cubic iron monoaluminide in Pm3̄m by DFT-r2SCAN → magnetic moment per atom 0.39 μB/atom